Q: What does LDA give for rhombohedral CdGaSbTe in R3m (under biaxial strain of +2.25% in the (0001) plane, other dimensions fixed) (remark: without LO-TO splitting)?
A: The highest optical phonon frequency at Γ is 194 1/cm.

Task: estimate the PET-OMAD-S (machine-learned potential) result for Mo3W5 in Pmm2 (remark: without LO-TO splitting).
Answer: highest optical phonon frequency at Γ 266 1/cm